Simulation summary

Compound; Symmetry; Functional; Near-Fermi-level density of states (DOS, window half-width ≈ 0.2 eV) [states/eV per atom]; Fermi velocity averaged over the Fermi surface [10⁵ m/s]
Au-Cu compound Au3Cu; #123; HSE06; 0.230; 12.14